Simulation summary

YLu3Sb2Te2 [Cm] was studied in r2SCAN+D3(BJ)-ATM, where its average DOS within approximately ±0.4 eV of the Fermi level equals 0.375 states/eV per atom and its Y2SbTe–Lu2SbTe mixing energy (R-3m endmembers as reference) equals 0.005 meV/atom.

Within WC, monoclinic Nb10PbSn [#12] is found to have an average DOS within approximately ±0.4 eV of the Fermi level of 0.852 states/eV per atom.